DFT-r2SCAN run on YNaGeSe4 (P2_1) finished: density = 4.26 g/cm³, energy above competing phases = 54 meV/atom, cohesive energy = 3.97 eV/atom
DFT-r2SCAN run on LiSi2As3 (Cc) finished: density = 3.73 g/cm³, energy above competing phases = 32 meV/atom, cohesive energy = 3.52 eV/atom
DFT-r2SCAN run on Hf2KSbO6 (R3m) finished: density = 6.96 g/cm³, cohesive energy = 6.20 eV/atom
DFT-r2SCAN run on Au2HgO4 (I4_1/a) finished: density = 11.81 g/cm³, energy above competing phases = -74 meV/atom, cohesive energy = 2.96 eV/atom
DFT-r2SCAN run on RuMoGe (Pnma) finished: density = 10.07 g/cm³, energy above competing phases = 120 meV/atom, cohesive energy = 5.34 eV/atom, states at Fermi level = 0.60 per eV per atom
DFT-r2SCAN run on Li3YBi2 (P-3m1) finished: density = 6.42 g/cm³, energy above competing phases = -19 meV/atom
DFT-r2SCAN run on BiAsO3 (P41) finished: density = 7.50 g/cm³, energy above competing phases = 33 meV/atom, cohesive energy = 4.05 eV/atom
DFT-r2SCAN run on Pa2BiSbO8 (I-4m2) finished: density = 9.49 g/cm³, energy above competing phases = 62 meV/atom, cohesive energy = 6.13 eV/atom